Simulation summary

r2SCAN meta-GGA predicts that a dilute O dopant in rhombohedral La₄HfN₅ (space group R3̄m, rhombohedral) has a solution energy of O on the N site of -6.59 eV, a solution energy of O on the N site at saturation of -0.06 eV and a relaxation volume of O on the N site of -4.6 Å^3.
r2SCAN meta-GGA gives monoclinic Zr₃O₃N₂ (space group C2, monoclinic) a bulk elastic modulus of 165 GPa.
r2SCAN meta-GGA predicts that FeSi-type AuBe has a formation enthalpy of -0.13 eV atom⁻¹.
r2SCAN+rVV10, against HSE06's band edges gives Na replacing Ca in olivine-type calcium thiosilicate an acceptor transition level of the dopant relative to the valence-band maximum of 0.97 eV and a depth of the defect's deepest level from the nearer band edge of 0.97 eV.
HSE06 hybrid DFT gives triclinic Cu₂Al₂W₃MoO₁₆ (space group P1, triclinic) a net spin moment of 0.00 μB/atom.
r2SCAN meta-GGA gives the (010) facet of monoclinic La₁₅TcO₁₅Se₄S₈F (space group Pm, monoclinic) a γ_surf of 0.71 J/m².
r2SCAN meta-GGA gives rhombohedral yttrium scandate (space group R3̄, rhombohedral) a crystal density of 4.63 g/cm^3 and a cohesion energy of 7.14 eV atom⁻¹. Experimentally, YScO3 (perovskite, Pnma) has a density of 4.931 g/cm³ (from unit-cell volume).
r2SCAN+U gives orthorhombic Y₂CuO₄ (space group Cmce, orthorhombic) a cell volume per atom of 12.6 Å^3/atom.
r2SCAN meta-GGA predicts that hexagonal ThGe (space group P6₃/mmc, hexagonal) has a modulus of rigidity of 43 GPa and a modulus of elasticity of 111 GPa.
r2SCAN+rVV10 gives Ga2AlS4 (space group P-3m1) a bulk elastic modulus of 41 GPa.
DFT (PBEsol) gives NbS2 (space group I4/m) a net spin moment of 0.00 μB/atom.
r2SCAN+U predicts that Y2Co2O7 (space group Fd-3m) has a net spin moment of 0.00 μB/atom.
r2SCAN meta-GGA gives rhombohedral RbTi₁₀O₂N₉ (space group R3̄m, rhombohedral) a formation enthalpy of -2.05 eV atom⁻¹.
the study of adsorption in HSE06 (starting from r2SCAN's structures) gives the (111) facet of tetragonal YPdPt₂ (space group P4/mmm, tetragonal) an E_ads(O) from HSE06 of 0.63 eV.
r2SCAN meta-GGA gives rhombohedral Zn₂Ga₂O₅ (space group R3m, rhombohedral) a hydrogenic donor binding energy of 24.8 meV, a donor Bohr radius of 23.2 Å and an effective static dielectric constant seen by a point charge of 12.4.
r2SCAN meta-GGA predicts that the (101) surface of Ta5GaSi3 (space group Pnma) has a work function Φ of 4.29 eV.
r2SCAN+rVV10 predicts that monoclinic BaSr₃Mg₈N₈ (space group P2/m, monoclinic) has a net spin moment of 0.00 μB/atom.
r2SCAN meta-GGA gives rhombohedral cesium hexafluorotantalate (space group R3̄, rhombohedral) a cell volume per atom of 18.1 Å^3/atom.
r2SCAN meta-GGA gives the (001) facet of triclinic Cs₄Ga₂(NH₂)(OH)₂F₇ (space group P1, triclinic) a γ_surf of 0.25 J/m².
r2SCAN meta-GGA gives KLa2Sb3O11 (space group Pn-3) a net spin moment of 0.00 μB/atom.
r2SCAN meta-GGA gives the (01-13) surface of Pd3Ag3Zn2Al4 (space group P-3m1) (remark: perhaps lowered by a distortion) a γ_surf of 1.18 J/m².
r2SCAN meta-GGA predicts that CrRu3 (space group P63/mmc) has a formation enthalpy of 0.04 eV atom⁻¹.
r2SCAN+rVV10 gives rhombohedral Ir₄As₃Se₅ (space group R3, rhombohedral) (remark: the magnetic order is undecided) a maximum local moment m_max of 0.12 Bohr magnetons, a volume magnetization μ0M of 0.01 T, a magnitude of the spin polarization at the Fermi level of 44 % and an energy of the lowest non-ferromagnetic order relative to the ferromagnetic state of 0.2 meV per magnetic atom.
r2SCAN meta-GGA gives trigonal Sc₃Zr₆C₈ (space group P3̄m1, trigonal) a crystal density of 5.46 g/cm^3, an energy relative to the most stable decomposition products of 30 meV atom⁻¹, a cohesion energy of 7.16 eV atom⁻¹ and a total density of states (TDOS) at EF of 0.26 per eV per atom.
DFT (PBEsol) predicts that hexagonal Pd₆AlSnSi (space group P6̄, hexagonal) has a formation enthalpy of -0.73 eV atom⁻¹.
r2SCAN meta-GGA predicts that monoclinic Ni₄VW₃O₁₆ (space group P2, monoclinic) has a bulk elastic modulus of 180 GPa.
r2SCAN meta-GGA predicts that Co3Rh2Pd4 (space group Cm) has a maximum local moment m_max of 2.27 Bohr magnetons, a volume magnetization μ0M of 0.96 T, a magnitude of the spin polarization at the Fermi level of 68 % and an energy of the lowest non-ferromagnetic order relative to the ferromagnetic state of 32 meV per magnetic atom.
HSE06 hybrid DFT predicts that tetragonal gallium arsenide (space group P4₂/mnm, tetragonal) has a formation enthalpy of -0.37 eV atom⁻¹. As measured, GaAs (F-43m) has a formation enthalpy of -71 kJ/mol (298 K).
r2SCAN meta-GGA gives Rb2CdSnS4 (space group C2/c) a computed bandgap of 1.95 eV.
r2SCAN meta-GGA predicts that the (001) surface of Ta4GaPb2 (space group I4/mmm) has a work function Φ of 4.18 eV.
r2SCAN meta-GGA predicts that the (10-10) surface of nickeline (NiAs) (space group P63/mmc) (no spin) has a γ_surf of 0.90 J/m².
derived from r2SCAN, and from the RPA on the lowest face (on RPBE's orbitals, with r2SCAN's relaxation) predicts that orthorhombic CaYSi₂ (space group Amm2, orthorhombic) has a product of shear modulus and interatomic spacing divided by the surface energy in the random phase approximation of 16.3.